Computed values

HSE06 predicts that Mg2GaSi (space group Amm2) (-2.25% uniaxial strain along [100]) has a volume of 19 Å³ per atom. HSE06 gives cubic germanium diphosphide (space group Pa-3) a volume of 17 Å³ per atom. BEEF-vdW predicts that triclinic Al7P4Sb2As (space group P1) has a volume of 24 Å³ per atom. GGA-PBEsol gives monoclinic ScGe2SbS5 (space group Cm) a volume of 22 Å³ per atom. PET-OMat-S (machine-learned potential) gives cubic AlAuZr (space group F-43m) (-1% isotropic strain within the (001) plane) a volume of 21 Å³ per atom. GGA-PBEsol gives TiRu7 (space group P-6m2) a volume of 14 Å³ per atom. LDA gives AgYScAl (space group F-43m) a volume of 21 Å³ per atom. HSEsol gives rhombohedral Y5B (space group R-3m) a volume of 28 Å³ per atom.